Calculated properties

At the PET-OMat-S (machine-learned potential) level, an In-for-Ta substitution (In_Ta) in D022 tantalum trialuminide [I4/mmm, no. 139] (1 in 9) shows an energy of substitution of 3.0 eV.

According to r²SCAN, an As-for-Ti substitution (As_Ti) (next to 10 Pd and 4 Ti) in tetragonal Pd5 Ti3 [P4/mmm, no. 123] (1 in 12) has an energy of substitution of 1.5 eV.

According to GGA-PBEsol, an orthorhombic Cl1 O4 P1 U1(001) slab [Cmcm, no. 63] (7.0 Å film) has a net spin moment of 0.3 μB per atom.

In the lab, MgTiO3 (R-3) shows a band gap of 3.7 eV (298 K). According to HSE, geikielite (magnesium titanium trioxide) [R-3, no. 148] has a calculated bandgap energy of 5.4 eV.

According to MACE-MPA-0 (machine-learned potential), orthorhombic Nb1 Ni4 [Imma, no. 74] has a GH of 73.48 GPa, a Young's modulus E in the Hill approximation of 198.1 GPa, a VRH Poisson's ratio of 0.348, a polycrystalline P-wave velocity of 5.943 km s⁻¹, a S-wave velocity of the polycrystalline material of 2.868 km s⁻¹ and an elastic-constant Debye temperature TD of 417.1 K.

According to LAK, a neutral Se vacancy defect (Vac_Se) (site 3 of 3) in a sheet of Hf1 S1 Se3 Sn1 (24-atom cell, from the pure elements) (remark: doubtful: it includes the strain energy of another functional's geometry) has an E_form of 1.0 eV.

At the HISS level, tetragonal Fe8 Si1 [I4/mmm, no. 139] shows a N(E) within ~0.2 eV of EF of 0.354 states/eV per atom, a spin polarization near EF of -46.52 % and a highest spin moment of any atom of 2.965 μB.

According to r²SCAN, a Hg-for-Na substitution (Hg_Na) (7-fold site) in monoclinic sodium hexafluorovanadate(III) (8.33% Hg) has a net spin magnetic moment per cell of 7 μB and a highest spin moment of any atom of 1.494 μB.

According to optB88-vdW, orthorhombic Ca3 Cd1 Zn3 [Imm2, no. 44] has an average volume per atom of 25 Å3/atom.

According to BEEF-vdW, a neutral C interstitial (C_i) in tetragonal Mo7 Ta1 [P4/mmm, no. 123] (32-atom cell) has a N(E) within ~0.4 eV of EF of 0.611 states/eV per atom.

According to GGA-PBEsol, a Ga-for-B substitution (Ga_B) in hexagonal B1 La1 Ni4 [P6/mmm, no. 191] (1 in 6) has a N(E) within ~0.4 eV of EF of 0.601 states/eV per atom.

According to DFT-LDA, a neutral Rh self-interstitial (Rh_i) in trigonal Ba1 Ir1 O6 Rh1 [P312, no. 149] (27-atom cell) (remark: doubtful: the average over energy may be far from the value at the Fermi level itself, and can even change the other way) has a N(E) within ~0.4 eV of EF of 0.592 states/eV per atom.

According to GGA-PBEsol, a neutral K vacancy defect (Vac_K) in β1-K2ThF6 (27-atom cell, from the pure elements) has an E_form of 6.7 eV.

According to PET-OMat-S (machine-learned potential), a neutral W vacancy defect (Vac_W) in tetragonal Nb6 W1 Zn1 [I4/mmm, no. 139] (32-atom cell, from the pure elements) has an E_form of 1.8 eV.

According to HSE, a Ca-for-Fe substitution (Ca_Fe) (site 1 of 2) in orthorhombic triiron tetraoxide (Fe3O4) [Amm2, no. 38] (1 in 18) (remark: doubtful: it includes the strain energy of another functional's geometry) has an energy of substitution of -4.0 eV.

According to optB86b-vdW, a monoclinic Ir1 Se1 Sn1(001) slab [P2_1/c, no. 14] (8.9 Å film) has a workfunction of 4.9 eV.

According to HSE, a tetragonal Al1 Fe1 La2 O6(100) slab [I4/m, no. 87] (8.1 Å film) (remark: not the ground state; doubtful: the result may have an error that comes from the set-up or the analysis) has a highest spin moment of any atom of 4.117 μB.

According to HSE12s, a monoclinic Al2 Au5 Zn2(001) slab [C2/m, no. 12] (10.4 Å film) has a N(E) within ~0.2 eV of EF of 0.219 states/eV per atom.

At the r2SCAN+rVV10 level, a tetragonal C1 Ca1 N1 Ni1(100) slab [P4/nmm, no. 129] (8.6 Å film) shows a specific surface energy of 1.8 J/m2.

At the r²SCAN level, monoclinic In1 Se1 Tl1 [C2/m, no. 12] shows an average volume per atom of 30 Å3/atom.

According to LDA (VWN), rhombohedral Mg1 S8 Ti4 [R-3m, no. 166] has a N(E) within ~0.4 eV of EF of 0.507 states/eV per atom.

At the r²SCAN level, neutral antisite Zn on the Ag sublattice (Zn_Ag) (14-fold site) in tetragonal Ag3 Rh1 Zn4 [P4/mmm, no. 123] (32-atom cell) shows a N(E) within ~0.4 eV of EF of 0.251 states/eV per atom.

According to r²SCAN, triclinic Cl16 Cs6 Ir3 Na3 O2 [P1, no. 1] (close pair) has a net spin magnetic moment per cell of 2 μB, a highest spin moment of any atom of 0.709 μB and a pair binding energy (negative = bound) of -0.415 eV.

According to AM05, a N-for-O substitution (N_O) (site 4 of 8) in monoclinic Cd1 Ge1 O4 Zn1 [Cm, no. 8] (6.25% N) has a net spin magnetic moment per cell of 1 μB and a highest spin moment of any atom of 0.566 μB.